With harmonic transition-state theory on rev-vdW-DF2, we obtain for splitting of chemisorbed SiClOH into adsorbed SiOH and a chlorine adatom on Si-terminated MoSi2(112) with the tetragonal structure (remark: this method missed its lab check on barriers; the surface itself rearranges; a lower minimum than the products' lies just after the saddle) a log10 of the backward rate constant in s⁻¹ (300 °C, per site at unit coverages) of 8.0.
Calculations on AlH2(hfac)* → AlH2* + hfac* on the Rh(111) surface (hfac: hexafluoroacetylacetonate) with harmonic transition-state theory on rev-vdW-DF2 (remark: this method missed its lab check on barriers; a bond is so stretched that an adsorbate may be little more than its pieces; only an estimate, as no saddle converged) yield a log10 of the backward rate constant in s⁻¹ (300 °C, per site at unit coverages) of 8.3.
With harmonic transition-state theory on r²SCAN+rVV10//rev-vdW-DF2, we obtain for the reaction MoHO2I* + H* → MoO2I* + H2* on Mo(110) (remark: the same calculation in rev-vdW-DF2 missed its lab check on barriers; a bond is so stretched that an adsorbate may be little more than its pieces; only an estimate, as no saddle converged) a log10 of the backward rate constant in s⁻¹ (300 °C, per site at unit coverages) of 10.0.
With harmonic transition-state theory on RPBE//rev-vdW-DF2, we obtain for the reaction Ru(acac)2(CO)2* → Ru(acac)(CO)2* + acac* on Ru(0001) (acac: acetylacetonate) (remark: DFT didn't follow the whole path) a log10 of the backward rate constant in s⁻¹ (300 °C, per site at unit coverages) of -0.3 and a log10 of the reaction probability per collision from the gas (300 °C) of -19.1.
With harmonic transition-state theory on optB88-vdW//rev-vdW-DF2, we obtain for AlFI2* → AlI2* + F* on Al/Co-terminated CoAl(110) (remark: the same calculation in rev-vdW-DF2 missed its lab check on barriers; a bond is so stretched that an adsorbate may be little more than its pieces; the barrier may be too low, as DFT didn't follow the whole path) a log10 of the backward rate constant in s⁻¹ (300 °C, per site at unit coverages) of 6.5.
Calculations on the dissociation step Ti(CH3)Cl2(a) → TiCl2(a) + CH3(a) on the Si-terminated C49-TiSi2(021) slab (bulk cell with a < c < b) with harmonic transition-state theory on rev-vdW-DF2 (remark: this method missed its lab check on barriers) yield a log10 of the backward rate constant in s⁻¹ (300 °C, per site at unit coverages) of 4.3.
With harmonic transition-state theory on optB88-vdW//rev-vdW-DF2, we obtain for NH2* + O* → NH* + OH* on Si-terminated tetragonal WSi2(112) (remark: the same calculation in rev-vdW-DF2 missed its lab check on barriers) a log10 of the backward rate constant in s⁻¹ (300 °C, per site at unit coverages) of 3.6.
With harmonic transition-state theory on RPBE//rev-vdW-DF2, we obtain for the reaction SiI2CH2CHCH2* → CH2CHCH2* + SiI2* on Ni/Si-terminated NiSi(111) (remark: the surface itself rearranges; a bond is so stretched that an adsorbate may be little more than its pieces; no saddle was found on the path) a log10 of the backward rate constant in s⁻¹ (300 °C, per site at unit coverages) of -2.8.
Calculations on cleavage of iodine from surface-bound SiF3I, with SiF3 and I both staying adsorbed, on CoSi2(111) terminated by silicon with harmonic transition-state theory on RPBE//rev-vdW-DF2 yield a log10 of the backward rate constant in s⁻¹ (300 °C, per site at unit coverages) of -2.3 and a log10 of the reaction probability per collision from the gas (300 °C) of -11.9.
With harmonic transition-state theory on r²SCAN+rVV10//rev-vdW-DF2, we obtain for SiBr4(a) → SiBr3(a) + Br(a) on the W(110) facet (remark: the same calculation in rev-vdW-DF2 missed its lab check on barriers; it probably has a faster way to split; no saddle, as the path falls straight to the products; a reactant or product has no intact minimum; further bonds break past the saddle) a log10 of the backward rate constant in s⁻¹ (300 °C, per site at unit coverages) of 9.7.
With harmonic transition-state theory on RPBE//rev-vdW-DF2, we obtain for AlH(CH3)F(a) → AlHF(a) + CH3(a), RhAl(110), Al/Rh termination (remark: a bond is so stretched that an adsorbate may be little more than its pieces) a log10 of the backward rate constant in s⁻¹ (300 °C, per site at unit coverages) of 9.0.
Calculations on bond scission in CH2C* to give CH2* and a carbon adatom on the Si-terminated PtSi(011) facet (axes ordered b < a < c) with harmonic transition-state theory on r²SCAN+rVV10//rev-vdW-DF2 (remark: the same calculation in rev-vdW-DF2 missed its lab check on barriers) yield a log10 of the backward rate constant in s⁻¹ (300 °C, per site at unit coverages) of 3.5.